r2SCAN meta-GGA run on Ta2Pb in I4/mmm, -3.6% biaxial strain in the (110) plane finished: DOS within ~0.2 eV of E_F = 0.337 states/eV per atom, average v_F = 5.485 10⁵ m/s, E_strain = 58.41 meV atom⁻¹, mean in-plane normal stress in the tension-positive convention = -14.65 GPa
optB88-vdW run on antiperovskite Sc3InN, -2.4% uniaxial strain along [110] finished: lowest zone-center optical phonon frequency (negative if imaginary) = 145.2 cm^-1
MACE-MPA-0 (machine-learned potential) run on HfCu4Au in F-43m finished: lowest zone-center optical phonon frequency (negative if imaginary) = 82.84 cm^-1
HSE06 hybrid DFT run on MnCu5 in Cmmm finished: formation energy = -0.01 eV atom⁻¹